| crystal | space group | system | theory | remark | result |
|---|---|---|---|---|---|
| interstitial H near the a-Y2O3/a-SiO2 interface | - | 5.6 Å into the amorphous Y2O3 from interface 2, bonded to 1 O + 1 Y at charge +1, bonded to 4 Y at charge -2, Fermi level at the VBM of amorphous Y2O3, against H2 molecules | HSE06 | one site in one model; not checked against measurements | E^f (q = +1) -2.77 eV |
| monoclinic ZrO2 | - | aluminum-chlorine pair (Al_Zr–Cl_O), most favourable atomic arrangement for each defect charge | HSEsol | not checked against measurements | relaxation volume in charge state -1 with the Fermi level at the valence band maximum 8.0 Å³; ΔV_rel (q = -1, EF = EC) 6.9 Å³ |
| undercoordinated As with two Ga neighbours and one As neighbour near the Al2O3/GaAs(001) interface with an As-terminated GaAs | - | 1.6 Å into the GaAs from interface 2, the lower As-terminated (001) face of GaAs against Al2O3, total charge 0, reaction: As-H → H in one of that atom's back bonds | RPBE + transition-state theory with a kT/h prefactor | one path at one site in one model; the bonds that change differ from those named; the reactants have a lower arrangement; not checked against measurements | order of magnitude, log10(k/s⁻¹), of the forward rate with zero-point vibrational energy correction at 125 °C 9.3; order of magnitude, log10(k/s⁻¹), of the forward rate with zero-point vibrational energy correction at 400 °C 11.0 |
| gas-phase ligand-exchange reaction MoF5 + SiH2Cl2 → MoHF4 + SiHCl2F | - | - | r2SCAN-D4//ωB97X-D3(BJ) | not checked against measurements | ΔHr(T = 298 K) -43.4 kJ mol⁻¹ |
| α-cristobalite SiO2(101) with 4.9 single silanols per nm² | - | band of the antisymmetric Hf-Cl stretch of Cl bonded to Hf (one mode per cell) at the reacting site after the step Mg-O-H* + HfCl4 → Mg-O-HfCl3* + HCl (earlier: MgCp2 binds at O-H and loses Cp as CpH, then H2O replaces the grafted group's Cp with OH, releasing CpH), 1.6 nm² cell | rev-vdW-DF2 | the product may have lower forms | average interatomic distance in the bonds that stretch 2.341 angstrom |
| reaction Ru(cymene)(tmm)* → Ru(cyclo[C(C(CH3)2)CHCHC(CH3)CHCH])(tmm)* + H* on Ru(0001) precovered with 7.5 NH per nm² | - | 1.59 nm² cell, cymene: p-cymene, tmm: trimethylenemethane | r2SCAN+rVV10//rev-vdW-DF2 | the same calculation in rev-vdW-DF2 missed its lab check on clean surfaces' barriers; the layer has a lower arrangement that the search missed; any barrier to entering the layer is left out | energy of the activated complex relative to the reactant in the gas phase -0.49 eV |
| gas-phase dissociative electron attachment e⁻ + Ni(OH)(dmamp) → Ni(dmamp) + OH⁻ | - | dmamp: 1-dimethylamino-2-methyl-2-propoxo | B2GP-PLYP-D3(BJ)//ωB97X-D3(BJ) | not checked against measurements; spin-contaminated; an electronic state is unsure | reaction threshold energy from thermochemistry at 0 K 3.09 eV |
| iridium oxide (IrO2) | P42/mnm, tetragonal | rhenium diffusing by the vacancy mechanism, substitutional on the Ir site, paired with V_Ir | r²SCAN | - | QTAIM (Bader) net atomic charge of Re at the saddle point 2.59 e; m_Re at the TS 0.26 μB; transition-state relaxation volume 6.0 Å³; d_min(Re-O) at the TS 1.84 angstrom |